First-principles data

| Formula | Space group | Method | Calculated band gap [eV] |
|---|---|---|---|
| CaHfTi2O7 | #2 | r2SCAN | 3.40 |